{"formula": "Ti2CSe2", "sg": "I4/mmm", "xc": "r²SCAN", "remark": "doubtful: it includes the strain energy of another functional's geometry", "formation enthalpy [eV atom⁻¹]": -0.84}
{"formula": "BaPbTi2O6", "sg": "Amm2", "xc": "GGA-PBEsol", "mean atomic volume [A^3/atom]": 12.6}
{"formula": "AsGa2Al3N6", "sg": "Cm", "xc": "GGA-PBEsol", "remark": "doubtful: the cell's symmetry or starting geometry may have kept it from a lower structure", "mean atomic volume [A^3/atom]": 11.5}
{"formula": "La-123 (La-123)", "case": "+1% isotropic strain within the (001) plane", "expt.": "Ba2LaCu3O7 (La-123 structure, Pmmm): a = 3.923, c = 11.782 Å (X-ray diffraction, on the paper's own axes)", "xc": "r²SCAN", "length of lattice vector a [Å]": 3.920, "unit-cell parameter b [Å]": 3.965, "c-axis lattice parameter [Å]": 11.66, "D_calc [g/cm^3]": 6.560, "mean NN distance [Å]": 2.119, "shortest La–neighbor distance in the first coordination shell [Å]": 2.506}